revTPSS gives BaOs2Si2 (Fddd) a formation energy of -0.40 eV per atom.
r2SCAN predicts that AlTi₄N₅ (P3m1) has a formation energy of -1.75 eV per atom.
r2SCAN gives Ir4ZnAl3 (Im-3m) a formation energy of -0.88 eV per atom.
r²SCAN+U gives LaSc7O12 (R3) (no spin) a formation energy of -3.88 eV per atom.
r²SCAN+U predicts that NiSiO4 (P-3m1) has a formation energy of -1.87 eV per atom.
rev-vdW-DF2 predicts that LiZr₂N₂Cl₂ (R3̄m) has a formation energy of -1.82 eV per atom.
r²SCAN+rVV10 gives ZnSb₂ (Pna2₁) a formation energy of -0.04 eV per atom.
B3LYP gives Li₂Ti₃Pd₂AuInAl₂ (P3m1) a formation energy of -0.50 eV per atom.
r²SCAN+rVV10 predicts that Hg₂CdZnS₄ (P4̄2m) has a formation energy of -0.53 eV per atom.
r²SCAN+rVV10 predicts that Bi₃As (R3̄m) has a formation energy of 0.02 eV per atom.
r2SCAN predicts that Hf6TaN8 (Fm-3m) has a formation energy of -1.82 eV per atom.
revTPSS predicts that YZnGa (P6₃mc) has a formation energy of -0.64 eV per atom.
r2SCAN predicts that Li₃Sc₂Ni₂Zn₃Sb₅ (Imm2) has a formation energy of -0.62 eV per atom.
r2SCAN predicts that CaYIr₄ (P6̄m2) has a formation energy of -0.72 eV per atom.
r2SCAN predicts that LiIn₂GaF₆ (Fm3̄m) has a formation energy of -2.50 eV per atom.
r2SCAN gives PaRhSn (P6̄2m) a formation energy of -0.72 eV per atom.
r2SCAN gives CaCdO₂ (P4/mmm) a formation energy of -2.25 eV per atom.
r2SCAN predicts that InGaAsP (Pmm2) has a formation energy of -0.40 eV per atom.
r2SCAN predicts that SiOS (P4₁) has a formation energy of -1.73 eV per atom.
r²SCANh predicts that TaSbO₄ (C2/c) has a formation energy of -2.29 eV per atom.
r²SCAN+rVV10 gives Ag₂MgTe₂ (P3̄m1) a formation energy of -0.42 eV per atom.
When SrCN2 (phase not stated) is measured, the formation enthalpy is -72.5 kcal/mol (298 K). r²SCANh gives strontium cyanamide (C2/m) a formation energy of -0.97 eV per atom.
r²SCAN+U predicts that Ti₂Nb₄V₄O₁₁ (C2/m) has a formation energy of -2.38 eV per atom.
When GeO2 (phase not stated) is measured, the formation enthalpy is -538 kJ/mol, or -1.86 eV/atom (298 K). B3LYP predicts that germanium dioxide (C2/c) has a formation energy of -1.68 eV per atom.